{"formula": "MgZr2Ta3C6", "sg": "C2/m", "case": "slab: large", "xc": "r2SCAN", "meta-GGA (r2SCAN) adsorption energy for *H [eV]": -0.48, "meta-GGA (r2SCAN) adsorption energy for *S [eV]": -1.23, "r2SCAN adsorption energy of H relative to that of S [eV]": 0.75}
{"formula": "Zr3C2O2", "sg": "R-3m", "case": "(0001) surface, slab: large", "xc": "r2SCAN", "meta-GGA (r2SCAN) adsorption energy for *H [eV]": 0.19}
{"formula": "palladium mercury antimonide Pd₅Hg₂Sb", "sg": "P4/mmm", "case": "(001) slab, slab: large", "xc": "r2SCAN", "meta-GGA (r2SCAN) adsorption energy for *H [eV]": -0.25, "meta-GGA (r2SCAN) adsorption energy for *S [eV]": -0.50, "r2SCAN adsorption energy of H relative to that of S [eV]": 0.25}
{"formula": "lithium germanide Li₃Ge", "sg": "Fm3̄m", "case": "(111) slab, slab: large", "xc": "r2SCAN", "meta-GGA (r2SCAN) adsorption energy for *H [eV]": -0.29, "CH₃ adsorption energy using the regularized-restored SCAN (r²SCAN) functional [eV]": 0.86, "r²SCAN adsorption energy difference ΔE_H − ΔE_CH₃ [eV]": -1.15}
{"formula": "intermetallic Pt₄Cu₅Zn", "sg": "P4/m", "case": "(211) slab, slab: large", "xc": "r2SCAN", "meta-GGA (r2SCAN) adsorption energy for *H [eV]": -0.62, "CH₃ adsorption energy using the regularized-restored SCAN (r²SCAN) functional [eV]": 0.46, "r²SCAN adsorption energy difference ΔE_H − ΔE_CH₃ [eV]": -1.08}
{"formula": "Sr₃Ni₆As₂P₄", "sg": "Immm", "case": "(010) slab, slab: large", "xc": "r2SCAN", "meta-GGA (r2SCAN) adsorption energy for *H [eV]": -0.38}
{"formula": "magnesium titanium nitride MgTi₂N₃", "sg": "Immm", "case": "(130) slab, slab: large", "xc": "r2SCAN", "meta-GGA (r2SCAN) adsorption energy for *H [eV]": 0.27}
{"formula": "titanium gold nitride Ti₃Au₂N₂", "sg": "R3̄m", "case": "(0001) slab, slab: large", "xc": "r2SCAN", "meta-GGA (r2SCAN) adsorption energy for *H [eV]": 0.08}
{"formula": "intermetallic YCu₈", "sg": "R3̄m", "case": "(0001) slab", "xc": "r2SCAN", "meta-GGA (r2SCAN) adsorption energy for *H [eV]": -0.30, "meta-GGA (r2SCAN) adsorption energy for *S [eV]": -1.22, "r2SCAN adsorption energy of H relative to that of S [eV]": 0.92}
{"formula": "WFe₄₂Si₁₃As₂", "sg": "I4mm", "case": "(001) slab, slab: large", "xc": "r2SCAN", "meta-GGA (r2SCAN) adsorption energy for *H [eV]": -0.75, "meta-GGA (r2SCAN) adsorption energy for *S [eV]": -1.48, "r2SCAN adsorption energy of H relative to that of S [eV]": 0.73}
{"formula": "intermetallic VMnAu₂", "sg": "P4mm", "case": "(001) slab, slab: large", "xc": "r2SCAN", "meta-GGA (r2SCAN) adsorption energy for *H [eV]": -0.22, "meta-GGA (r2SCAN) adsorption energy for *O [eV]": 0.22, "r2SCAN adsorption energy of H relative to that of O [eV]": -0.44}
{"formula": "Ca3Pd4Pb13", "sg": "Pm-3n", "case": "(110) surface, slab: large", "xc": "r2SCAN", "meta-GGA (r2SCAN) adsorption energy for *H [eV]": 0.06, "CO adsorption energy using the regularized-restored SCAN (r²SCAN) functional [eV]": -0.83, "r²SCAN adsorption energy difference ΔE_H − ΔE_CO [eV]": 0.89}